Computed values

rhombohedral O₁₃Ti₈ (#148) was studied in r2SCAN+U, where its bulk modulus equals 162 GPa.